compound; symmetry; case; measured; theory; remark; computed band gap [eV]
LaNiAs2; P4/nmm; +2% biaxial strain in the (001) plane, other dimensions held; -; r2SCAN+SOC; -; 0.00
Tl3MnCl5; I4/mcm; -; -; HSE06; -; 4.14
MgHgCdS3; P3m1; on the lattice of MgHgZnS3; -; GW (G0W0 from PBE); -; 1.57
KGaBiH; P3m1; -; -; r2SCAN50; doubtful; 2.55
Au2AsSe; R-3m; -; -; BLYP; -; 0.00
C5H4N2O3Se2; P-1; at 3 GPa; -; MGGAC; -; 2.38
C10H24Cu2N4O8; P-1; at 2 GPa; -; LDA; not the ground state; 0.60
TiMo2Se6; P3m1; +5.4% shear strain between [1-100] and [11-20]; -; HSE06+D3(BJ); -; 0.00
C40 tungsten disilicide; -; +2% uniaxial strain along [0001], other dimensions held; WSi2 (hexagonal, P6222): band gap 0.4 eV (film, resistivity vs temperature); LDA; doubtful: the gap is so narrow that the bands may be crossed or inverted; 0.06
V4AgAuS8; Cm; at 1.5 GPa; -; HLE17; -; 0.00
V2TiSe4Te2; P-6m2; -; -; mBEEF; -; 0.00
Ba2Sc2O5; Pbam; at 6 GPa; -; RS-DDH; -; 4.82
Ti3NbCu2; P4/mmm; -; -; OFR2; -; 0.00
SrAg2; P6/mmm; -; -; HSE06; -; 0.00
CaMgP2Te3Se3; P1; -; -; HSE06+D3; -; 2.28
CsRb2ReO4; I-4; -; -; evGW0@r2SCAN; -; 4.76